Calculated properties

Crystal  Space group  Theory  ρ [g/cm³]  Energy relative to competing phases [meV atom⁻¹]  Cohesive energy Ec [eV per atom]  DOS at the Fermi level [per eV per atom]
orthorhombic ZrNbSi  Pnma  r2SCAN  6.51  -51  6.39  0.56